Calculated properties

[MACE-MPA-0 (machine-learned potential)] ZrTi4Co (P4/mmm), Hf substitutional on Zr, substituted fraction x = 1/4: substitution energy = 0.1 eV
[MACE-MPA-0 (machine-learned potential)] stannite Cu2HgSnTe4, Cr substitutional on Sn, substituted fraction x = 1/4: substitution energy = 0.9 eV
[MS-B86bl] antiperovskite Sc3InN (Pm-3m), Li substitutional on In, substituted fraction x = 1/8 (remark: doubtful: it includes the strain energy of another functional's geometry): substitution energy = 2.2 eV
[PET-OMat-S (machine-learned potential)] ScInS2 (R-3m), Pb substitutional on In, substituted fraction x = 1/7: substitution energy = 0.5 eV
[hybrid DFT (HSE06)] Ca2MgCu4Ga3 (C222), Au substitutional on Cu (site 2 of 3), substituted fraction x = 1/12: substitution energy = -0.6 eV
[DFT (r2SCAN)] Pt5Cu4 (P1), Au substitutional on Cu (site 1 of 4), substituted fraction x = 1/16: substitution energy = 0.4 eV
[hybrid DFT (HSE06)] Cu3BiS4 (Pmn2_1), Mo substitutional on Bi, substituted fraction x = 1/4 (remark: doubtful: it includes the strain energy of another functional's geometry): substitution energy = -1.6 eV
[hybrid DFT (HSE06)] Ru5Pt (P-62m), Ir substitutional on Ru (next to 3 Pt and 9 Ru), substituted fraction x = 1/30: substitution energy = 0.1 eV
[DFT (PBEsol)] Al7P4As3 (C2), Sn substitutional on P (site 2 of 2), substituted fraction x = 1/8 (remark: doubtful: it relaxed to a cell whose proportions differ from the given one's by over 8%): substitution energy = 2.7 eV
[r2SCAN+rVV10] BaSiO3 (P212121), V substituting for Si, 1 in 8: substitution energy = 1.6 eV
[DFT-LDA] Ba2Au2SnAs (P-6m2), Ga substitutional on As, substituted fraction x = 1/4 (remark: doubtful: it includes the strain energy of another functional's geometry): substitution energy = 1.0 eV
[OFR2] Nb3Rh (Pm-3n), Li substituting for Rh, 1 in 8 (remark: doubtful: it includes the strain energy of another functional's geometry): substitution energy = 2.7 eV
[optB88-vdW] Ca2Pt3InGa4 (C222), Ge substitutional on Ga (site 1 of 3), substituted fraction x = 1/12 (remark: doubtful: it includes the strain energy of another functional's geometry): substitution energy = 0.4 eV
[WC] RhPdCuIn (F-43m), Ag substituting for Rh, 1 in 8 (remark: doubtful: it includes the strain energy of another functional's geometry): substitution energy = 0.6 eV
[hybrid DFT (HSE06)] double perovskite Ba2YMoO6, W substitutional on Mo, substituted fraction x = 1/4: substitution energy = -0.9 eV
[r2SCAN+D3(BJ)] Hg5S2Te3 (F222), Bi substituting for Te (site 1 of 2), 1 in 9: substitution energy = 1.3 eV
[r2SCAN+SOC] SrFe2PAs (I4mm), Ga substituting for As, 1 in 5: substitution energy = 1.5 eV
[DFT (r2SCAN)] NbWCo4 (P-3m1), Zr substituting for Nb, 1 in 6: substitution energy = -0.1 eV
[optB88-vdW] TiAu4Zn3 (P4/mmm), Cu substitutional on Au, substituted fraction x = 1/16 (remark: doubtful: it includes the strain energy of another functional's geometry): substitution energy = 0.4 eV
[DFT (r2SCAN)] CoPt5 (Amm2), Ni substitutional on Pt (site 3 of 5), substituted fraction x = 1/30 (remark: doubtful: it includes the strain energy of another functional's geometry): substitution energy = -0.3 eV
[DFT-LDA] Ga6N3P2As (Pm), B substitutional on Ga (site 4 of 6), substituted fraction x = 1/12 (remark: doubtful: it includes the strain energy of another functional's geometry): substitution energy = 0.5 eV
[r2SCAN+rVV10] Cd3SSeTe (P6_3mc), P substitutional on S, substituted fraction x = 1/6 (remark: doubtful: it includes the strain energy of another functional's geometry): substitution energy = 2.2 eV
[hybrid DFT (HSE06)] LaRh2B2N (I4/mmm), O substituting for N, 1 in 5: substitution energy = -1.6 eV
[rVV10] Mo4S2Se3Te3 (P1), As substituting for Te (site 3 of 3), 1 in 6 (remark: doubtful: it relaxed to a cell whose proportions differ from the given one's by over 8%): substitution energy = 0.6 eV
[DFT (r2SCAN)] U3H2O10 (P-1), N substitutional on O (site 5 of 5), substituted fraction x = 1/20: substitution energy = 5.4 eV
[SevenNet-l3i5+D3(BJ) (machine-learned potential)] Cu3AsS4 (Pmn2_1), Bi substitutional on As, substituted fraction x = 1/4: substitution energy = 0.1 eV
[DFT (PBEsol)] WCoGe (P31m), Sn substitutional on Ge (9-fold site), substituted fraction x = 1/9: substitution energy = 1.5 eV
[DFT-LDA] Ag2Sn3Se8 (C2/m), Al substitutional on Sn (site 2 of 2), substituted fraction x = 1/6 (remark: doubtful: it includes the strain energy of another functional's geometry): substitution energy = -0.8 eV
[r2SCAN+D3(BJ)] SeS2 (P1), Te substituting for Se (site 1 of 2), 1 in 12 (remark: doubtful: it includes the strain energy of another functional's geometry): substitution energy = 0.0 eV
[DFT (r2SCAN)] SrIr2Zn (R-3m), Fe substituting for Ir, 1 in 16 (remark: doubtful): substitution energy = 0.3 eV
[hybrid DFT (HSE06)] BaIrNiSi2 (I-4m2), Ag substitutional on Ir, substituted fraction x = 1/5 (remark: doubtful: it includes the strain energy of another functional's geometry): substitution energy = 2.6 eV
[DFT-LDA] Pb8Se3Te5 (P2/m), Bi substituting for Te (site 1 of 3), 1 in 10: substitution energy = 1.2 eV